First-principles data

| formula | space group | theory | result |
|---|---|---|---|
| Pb3F10 | C2/m | r2SCAN+rVV10 | enthalpy of formation -2.22 eV per atom |
| Sr2MgPt3 | R-3m, #166 | GGA-PBE | volume 21.2 Å³ per atom |